DFT results

V2Ga in I4/mmm was studied in r2SCAN meta-GGA (remark: doubtful), where its Drude plasma energy ħω_p along the c axis equals 2.116 eV and its bulk resistivity × MFP, c direction equals 39.90 10⁻¹⁶ Ω m².